First-principles data

Calculations on the gas-phase dissociative ionization e⁻ + HfMe3 → HfMe2⁺ + CH3 + 2 e⁻ with CCSD(T)//ωB97X-D3(BJ) (remark: not checked against measurements) yield a thermochemical threshold energy at 0 K of 9.52 eV. With CCSD(T)//ωB97X-D3(BJ), we obtain for the gas-phase dissociative ionization e⁻ + SnMe3I → SnMe2I + CH3⁺ + 2 e⁻ (remark: not checked against measurements) a thermochemical threshold energy at 0 K of 12.73 eV.